crystal  system  functional  remark  result
amorphous SiO2 film surface with an areal OH density of 4.1/nm²  reaction O-H* + Mo(MeCp)(CO)2(NO) → O-Mo(CO)2(NO)* + MeCpH (Mo(MeCp)(CO)2(NO) = dicarbonyl(methylcyclopentadienyl)(nitrosyl)molybdenum) at a full inhibitor layer of acetic acid (bound by AcOH + OH* → C2H3O2* + H2O; 3.4 per nm²), 1.45 nm² cell  ωB97M-V//r²SCAN+rVV10  not checked against measurements; one patch of a glass that a learned potential made; the slab has a lower form  transition-state energy (relative to the separated reactants) 2.02 eV; activation barrier (from the adsorbed state) 2.82 eV; shift of the transition-state energy by the inhibitor (inhibited less uninhibited surface, each at its best site) 1.29 eV; reaction energy (from the separated reactants to the adsorbed products) 0.31 eV; reaction energy (from the separated reactants to the separated products) 0.96 eV
amorphous HfO2 film surface with an areal OH density of 6.7/nm²  reaction Hf(NMe2)4 → HfC8H24N4(H)* (in which the surface's O-H bond parts, with what it took from the surface in brackets; Hf(NMe2)4 = tetrakis(dimethylamido)hafnium) at a full inhibitor layer of 1-octanethiol (bound by OctSH + OH* → C8H17S* + H2O; 4.2 per nm²), less one molecule per cell,, 1.19 nm² cell  HSE06-D3(BJ)//r²SCAN+rVV10  not checked against measurements; from a constrained structure, not a true saddle; one patch of a glass that a learned potential made; the top may be a constrained point on the way into the layer  transition-state energy (relative to the separated reactants) -0.12 eV; activation barrier (from the adsorbed state) 0.64 eV
clean (110) facet of W  reaction Hf(MeCp)2Me(OMe) → C14H19HfO* + H* (by C-H scission; Hf(MeCp)2Me(OMe) = methoxo(methyl)bis(methylcyclopentadienyl)hafnium) at a full inhibitor layer of butanethiol (bound by BuSH → C4H9S* + ½ H2; 6.1 per nm²), less one molecule per cell,, 1.48 nm² cell  optB88-vdW//r²SCAN+rVV10  not checked against measurements; an unconfirmed saddle; the reference layer relaxed to a lower form  transition-state energy (relative to the separated reactants) 1.34 eV; activation barrier (from the adsorbed state) 2.30 eV; shift of the transition-state energy by the inhibitor (inhibited less uninhibited surface, each at its best site) 3.57 eV
clean (0001) facet of Ru  reaction MoO2(acac)2 → MoO2(acac)* + acac* (MoO2(acac)2 = bis(acetylacetonato)dioxomolybdenum), 1.57 nm² cell  r²SCAN+rVV10  this method missed its lab check on barriers; a higher saddle may lie on the way; an unconfirmed saddle  transition-state energy (relative to the separated reactants) -3.35 eV
clean (100) surface of TiN  reaction [C6H6N]* + LaCp3 → C5H5* + [C6H6N]La(C5H5)2 (LaCp3 = tris(cyclopentadienyl)lanthanum) at a full inhibitor layer of aniline (bound by aniline → C6H6N* + ½ H2; 4.5 per nm²), 1.78 nm² cell  optB88-vdW//r²SCAN+rVV10  not checked against measurements; an inhibitor lifts off the surface, over an unknown barrier; from a constrained structure, not a true saddle; its electronic state is in doubt  transition-state energy (relative to the separated reactants) 2.09 eV; activation barrier (from the adsorbed state) 3.08 eV